Crystal, Space group, Case, Functional, Computed minimum vertical band gap [eV]
Ga4Al3In3P4Sb6, Cm, at 1.5 GPa, r²SCAN, 0.365
C9H5N, P-1, at 3 GPa, PBEsol+D3, 2.818